Computed values

With r2SCAN, we obtain for an O atom (bonded to 2 Ga and 1 Zn; 3.72 Å from the defect) at interstitial H (charge -1; as a hydroxyl; nearest metals Ga at 2.4 Å, Ga at 2.4 Å, In at 2.8 Å, Ga at 2.9 Å and Ga at 3.0 Å) in amorphous In-Ga-Zn oxide (In:Ga:Zn = 1:2:1) (remark: such values missed their lab check; a learned potential made the glass; it may ionize in a larger cell; metals trap two of the electrons, and in HSE06 such forms are almost never as stable as charge +1; includes a lasting rearrangement of the glass) an oxygen-17 quadrupolar coupling C_Q of 5.80 MHz and an electric field gradient asymmetry parameter of 0.51.
Calculations on InGaZnO₄ (space group R3m) doped with 1.4×10²¹ cm⁻³ Te on 11.1% of the Ga sites (crystal with Ga and Zn in separate layers, periodic array of neutral dopants, at the undoped r2SCAN lattice, site symmetry m, no spin-orbit coupling) with LAK on r²SCAN geometries (remark: not checked against measurements; another form is close in energy, and other methods may prefer it; one dopant per cell can't show mixed charge states) yield a number of free carriers each dopant contributes to the host bands of 0.00.